First-principles data

Pd3Cu3In2 (space group No. 47) | BEEF-vdW | density of states N(E) averaged over approximately E_F ± 0.4 eV 0.343 states/eV per atom
HfZrGe2As2 (space group No. 99), neutral Zr-on-Hf antisite, relative to the pure elements, supercell of 24 atoms | r2SCAN+SOC (remark: doubtful: it includes the strain energy of another functional's geometry) | formation enthalpy -0.33 eV
Ta2CrC3 (space group No. 164), Nb at the Cr position, 1 of 8 replaced | PBEsol+DMFT | largest local d moment surviving at long times in the paramagnet 1.587 Bohr magnetons | maximum instantaneous local moment of a d shell 2.382 Bohr magnetons
TiGeO4 (space group No. 119), (100) slab, thickness t = 7.4 Å | PBEsol | ionisation energy 7.37 eV